r2SCAN gives hexagonal Ti₂Fe₅ in P6/mmm, hexagonal a volumetric mass density of 6.75 g cm⁻³, an E_hull (compound itself excluded from the hull) of 89 meV per atom, an atomization energy per atom of 4.77 eV atom⁻¹ and a density of states at the Fermi energy of 0.49 per eV per atom. PBEsol predicts that tetragonal SrCaCuH₆ in P4/nmm, tetragonal has a volumetric mass density of 3.59 g cm⁻³ and a density of states at the Fermi energy of 0.29 per eV per atom. r2SCAN+U gives LiZnNiF6 in Pc a volumetric mass density of 4.28 g cm⁻³ and an E_hull (compound itself excluded from the hull) of 15 meV per atom. r2SCAN predicts that trigonal CdSb₂O₆ in P3̄1m, trigonal has a volumetric mass density of 6.49 g cm⁻³, an E_hull (compound itself excluded from the hull) of -47 meV per atom and an atomization energy per atom of 4.12 eV atom⁻¹.